Computed values

compound & space group & method & result \\
\hline
tetragonal MgMn$_{5}$O$_{8}$ & I$\bar{4}$m2 & r²SCAN+U & rms displacement along one axis at 298 K (Mg) 0.075 Å; rms displacement along one axis at 298 K (Mn) 0.071 Å; rms displacement along one axis at 298 K (O) 0.078 Å \\
monoclinic MnIn$_{2}$Se$_{2}$S$_{2}$ & C2 & HSE06 & electronic permittivity 5.75; refractive index 2.40; birefringence 0.038; reflectance below the gap 0.169; electronic polarisability 26.7 Å³ per formula unit \\